First-principles data

PBEsol+DMFT gives Sc2Ni2Si in Immm a largest lasting magnetic moment of any d shell in the paramagnetic regime of 0.034 Bohr magnetons, a largest instantaneous d-shell moment m_inst of 0.990 Bohr magnetons and a QP mass enhancement of 1.065. SevenNet-0+D3(BJ) (machine-learned potential) gives Mg2GeS4 in Fd-3m a mean atomic volume of 19.3 Å^3/atom. PBEsol+DMFT gives CaCuO2 in P4/mmm (biaxially strained by +2% in the (100) plane) a largest lasting magnetic moment of any d shell in the paramagnetic regime of 0.240 Bohr magnetons, a largest instantaneous d-shell moment m_inst of 0.793 Bohr magnetons and a QP mass enhancement of 2.085. r²SCAN predicts that NiAuSn4 in P4/mmm has a near-Fermi-level density of states (DOS, window half-width ≈ 0.4 eV) of 0.424 states/eV per atom and a highest Γ-point phonon frequency of the simulation cell of 163.6 cm⁻¹. PBEsol+DMFT gives Ba2SrRuO6 in I4/m (-0.5% biaxial strain in the (001) plane) (remark: not the ground state) a largest lasting magnetic moment of any d shell in the paramagnetic regime of 1.380 Bohr magnetons, a largest instantaneous d-shell moment m_inst of 2.067 Bohr magnetons and a QP mass enhancement of 2.200. vdW-DF3-opt1 predicts that Cr2In in I4/mmm has a mean atomic volume of 14.2 Å^3/atom. r2SCAN+SOC predicts that Sr2LaFe2RuO9 in P-3m1 has a near-Fermi-level density of states (DOS, window half-width ≈ 0.4 eV) of 0.231 states/eV per atom, a largest single-site spin moment (m_max) of 3.693 Bohr magnetons and a largest absolute orbital contribution to an atom's magnetic moment of 0.027 Bohr magnetons. DD-RSH-CAM+SOC gives calcium metaphosphate (CaP2O6) in C2/m a calculated band gap of 9.77 eV. rigid-ion Morse (force field) gives ilmenite nickel(II) titanate in R-3 (under uniaxial strain of +4.5% in the [1-100] direction, other dimensions fixed) (remark: not the ground state) a minimum optical phonon frequency ω_min at the Γ point (imaginary modes negative) of 132.9 cm⁻¹. HSE06 gives KNaMg2As2 in P4mm a calculated lowest direct band-gap energy E_dir of 1.703 eV. PBEsol predicts that Nb3W in Pm-3n (under +1.12% shear between [001] and [110]) (remark: without LO-TO splitting) has a maximum zone-center phonon frequency (no LO-TO splitting) of 257 cm⁻¹. PBEsol gives Ba2SmZrO6 in C2/m an average distance from the Sm site to its 6 nearest neighbors of 2.205 Å.